| Crystal | Space group | Functional | Spin-phonon shift at the Brillouin zone centre [cm⁻¹] | Lowest Γ-point optical phonon frequency across both magnetic orders [cm⁻¹] |
|---|---|---|---|---|
| tetragonal iron(III) tantalate (FeTaO4) | I41md | r²SCAN | 21 | 86 |